Simulation summary

According to r2SCAN (Freysoldt), a fourfold-coordinated vacancy in polar HfO2 at Δμ(O) = −1.5 eV has a first-electron relaxation energy of 1.16 eV, a U_eff of 0.278 eV and an E_binding of 0.000 eV.